Calculated properties

r2SCAN gives TaN (space group Fm-3m, #225) (shear plane (001), shear direction [110], remaining stresses zero) (remark: in r2SCAN the structure is unstable, or nearly so, even before it's strained) a distance between the Ta-N neighbours that the load stretches most (at 31.5% shear strain) of 2.324 Å, a distance between the Ta-N neighbours that the load stretches most (at 35% shear strain) of 2.359 Å, a distance between the Ta-N neighbours that the load stretches most (at 38.5% shear strain) of 2.403 Å, a distance between the Ta-N neighbours that the load stretches most (at 40.2% shear strain) of 2.432 Å, a distance between the Ta-N neighbours that the load stretches most (at 42% shear strain) of 2.465 Å and a distance between the Ta-N neighbours that the load stretches most (at 42.9% shear strain) of 2.486 Å.
r2SCAN predicts that the Σ13 (31-40)[0001] symmetric tilt grain boundary in hcp Os (remark: not checked against measurements) has a work of separation of 5.98 J/m².